Computed values

hafnium zirconium oxide (HfZrO4) (Pmmn, orthorhombic), (0 1 0) surface, 5.4 Å thick film
functional: PBE
electron affinity: 2.3 eV

In2CO (R3m), (11-20) surface, 7.4 Å film
functional: PBE
electron affinity: 4.7 eV

SSeSn (P2_1/m, monoclinic), freestanding sheet, 2-layer
functional: r²SCAN
electron affinity: 5.3 eV

Ge3STe2(0 1 0) (Cm, monoclinic), 8.1 Å thick film
functional: PBE
electron affinity: 3.9 eV

rock-salt PbTe (Fm-3m), (001) surface, 16.1 Å film
functional: TPSS
electron affinity: 3.6 eV
measured: PbTe (Fm-3m): electron affinity = 4.6 eV

lithium aluminum sulfide (LiAlS2) (P3m1, trigonal), (11-20) surface, 11.3 Å thick film
functional: PBE
electron affinity: 3.8 eV

B3SbAs2 (Imm2), (010) surface, 10.5 Å film
functional: SCAN
electron affinity: 4.7 eV

PtS2Se2Sn (Pm, monoclinic), freestanding sheet, 1-layer
functional: LDA
remark: doubtful
electron affinity: 4.7 eV

Bi3SbTe6 (Pm, monoclinic), freestanding sheet, 1-layer
functional: rev-vdW-DF2
electron affinity: 4.6 eV

zirconium oxide (ZrO2) (Pca2_1, orthorhombic), (0 1 0) surface, 15.3 Å thick film
functional: LDA
electron affinity: 4.0 eV
measured: ZrO2 (phase not stated): electron affinity = 2.4 eV

PbCdTe2 (R-3m), (11-20) surface, 6.6 Å film
functional: PBEsol
electron affinity: 4.6 eV

SeTeZn2(11-20) (P3m1, trigonal), 6.2 Å thick film
functional: PBEsol
electron affinity: 3.5 eV

cadmium tin chloride (CdSnCl4) (C2/m, monoclinic), freestanding sheet, 1-layer
functional: rev-vdW-DF2
electron affinity: 4.0 eV

aluminum gallium arsenide (AlGa5As6) (Cm, monoclinic), (0 1 0) surface, 18.3 Å thick film
functional: r²SCAN
electron affinity: 4.1 eV

CaGeLi2O4(1 0 0) (I-42m, tetragonal), 12.8 Å thick film
functional: PBE
electron affinity: 3.4 eV

In2Sb2Se3Te3, freestanding sheet
functional: PBE
remark: doubtful
electron affinity: 4.8 eV

SrCa3Cd4Br16, sheet
functional: PBE
electron affinity: 4.1 eV

lead bromide (PbBr2) (P-3m1, trigonal), freestanding sheet, 3-layer
functional: PBE0@PBE
electron affinity: 3.7 eV

lead tin oxide (PbSnO2) (P4/nmm, tetragonal), freestanding sheet, 1-layer
functional: PBE+D3(BJ)
remark: doubtful
electron affinity: 1.8 eV

indium gallium arsenide (In2GaAs3) (I-4m2, tetragonal), (1 0 0) surface, 6.3 Å thick film
functional: PW91
electron affinity: 4.6 eV

SSeW, freestanding sheet
functional: PBEsol
remark: doubtful
electron affinity: 4.0 eV

wurtzite CdTe(10-10), 11.9 Å thick film
functional: r2SCAN+D4
electron affinity: 3.9 eV
measured: CdTe (F-43m): electron affinity = 4.4 eV (approximate value)

vacancy-ordered double perovskite Br6Cs2Sn(1 1 1) (Fm-3m, cubic), 12.5 Å thick film
functional: HSE06@PBE
electron affinity: 4.4 eV

BiCuOTe(1 0 0) (P4/nmm, tetragonal), 10.0 Å thick film
functional: r²SCAN
electron affinity: 3.8 eV

fergusonite NbO4Y(1 1 0), 9.5 Å thick film
functional: HSE06@PBE
electron affinity: 1.1 eV

Sn2GeSe6 (P-31m), sheet, 1 layer
functional: PBEsol+D3(BJ)
electron affinity: 5.3 eV

h-MgO(10-10), 15.1 Å thick film
functional: RPBE
electron affinity: 1.9 eV
measured: MgO (Fm-3m): electron affinity = 0.85 eV

gallium selenide (GaSe), freestanding sheet
functional: PBEsol
electron affinity: 4.1 eV

lithium gallium oxide (LiGaO2) (P4_12_12, tetragonal), (0 0 1) surface, 4.8 Å thick film
functional: HSE06@PBE
electron affinity: 3.2 eV

Ge2N2O(0 1 0) (Cmc2_1, orthorhombic), 11.7 Å thick film
functional: HSE06@PBE
electron affinity: 4.6 eV

indium gallium antimonide (InGaSb2) (P3m1, trigonal), (11-20) surface, 4.5 Å thick film
functional: PBE
electron affinity: 3.7 eV

AsLaO3(0 0 1) (P2_1/m, monoclinic), 12.1 Å thick film
functional: PBEsol
electron affinity: 2.5 eV